Simulation summary

## Al(CH3)3Cl(ads) on Ru(0001)
rev-vdW-DF2 results
remark: a bond is so stretched that an adsorbate may be little more than its pieces; some starts fell apart, so it may be short-lived
shortest Al-Ru distance (adsorbate Al, surface Ru): 2.52 Å
shortest C-Ru distance (adsorbate C, surface Ru): 2.20 Å
shortest H-Ru distance (adsorbate H, surface Ru): 1.87 Å
shortest Cl-Ru distance (adsorbate Cl, surface Ru): 2.50 Å
C–H bond length in the adsorbate: 1.18 Å
Al–C bond length in the adsorbate: 1.96 Å

## AlH3(N(CH3)3) adsorbed on Al-terminated RuAl(100) precovered with 22.3 Ru per nm², 1.07 nm² cell
rev-vdW-DF2 results
remark: a bond is so stretched that an adsorbate may be little more than its pieces; the program warned about an electronic state; a pose with a barely broken bond is lower; an adsorbed state may be short-lived; it may split as it lands; the layer is metastable
shortest Al-Ru distance (adsorbate Al, surface Ru): 2.48 Å
shortest H-Ru distance (adsorbate H, surface Ru): 1.64 Å
Al–N bond length in the adsorbate: 2.03 Å
C–N bond length in the adsorbate: 1.49 Å
Al–H bond length in the adsorbate: 1.95 Å